- RhCo<sub>8</sub>S<sub>8</sub> (space group I4/mmm, #139): PBEsol+DMFT largest lasting moment of a d shell in the paramagnet 0.139 μB, largest instantaneous moment of a d shell 1.456 μB
- Sr<sub>2</sub>Zn<sub>7</sub>Al (space group C222, #21), Na<sub>Sr</sub> defect, 1 out of 6: DFT (r2SCAN) density of states within about 0.4 eV of the Fermi level 0.426 states/eV per atom